Simulation summary

InGa2AlO6 (No. 146), biaxially strained by -3% in the (0001) plane by DFT (LDA) -> calculated smallest direct gap 2.978 eV
B2AlP2As (No. 156), +2.4% strain applied along the [0001] axis by TPSS -> calculated smallest direct gap 1.701 eV